Computed values

Crystal	Space group	Method	Theoretical band gap by HISS [eV]	Theoretical excess of the least direct gap over the band gap by HISS [eV]
Zr3Pd4Sb4	I-42m	HISS	0.94	0.45